First-principles data

α-cristobalite SiO2(101) with 4.9 single silanols per nm², band of the O-H stretch of weakly hydrogen-bonded OH bonded to Si (the lower in wavenumber of 2 such; 2 modes per cell) at the reacting site before the step O-H* + SiMe3(OMe) → O-SiMe2(OMe)* + CH4, 1.6 nm² cell; r2SCAN+rVV10 (remark: such values missed their lab check in r2SCAN+rVV10); intensity-weighted band centre (harmonic): 3696 cm⁻¹; ν̃_harm with H replaced by ²H: 2692 cm⁻¹